We ran r2SCAN+rVV10 on MoCl5 adsorbed on a full inhibitor layer of (dimethylamino)trimethylsilane (bound by SiMe3(NMe2) + F* → C2H6N* + SiC3H9F; 2.5 per nm²) on amorphous HfO2 with a surface F density of 6.7 nm⁻² (slab cell with a surface area of 1.19 nm²) (remark: one patch of a glass that a learned potential made; the slab has a lower form) and found that its shortest Cl–Hf distance between the molecule and the surface (Cl in the molecule, Hf in the surface) is 3.29 Å, its precursor Mo height above the top non-hydrogen atom of the undisturbed layer is 1.0 Å and its Bader charge of the adsorbate is -0.03 e.